DFT results

| Crystal | Symmetry | Functional | Lowest Γ-point phonon frequency excluding acoustic modes (imaginary reported as negative) [1/cm] |
|---|---|---|---|
| N1 Nb1 Ta1 | P4/nmm | PBE | 96.66 |